First-principles data

According to HISS, a Ge dangling bond (backed by two Ge and one Si) with P in place of the Ge near the interface of SiO2 on relaxed Si0.25Ge0.75(001) (0.5 Å into the Si0.25Ge0.75 from interface 2) (remark: one site in one model; shallow levels aren't counted) has a stable charge across the gap of Si0.25Ge0.75 of 0.00 e.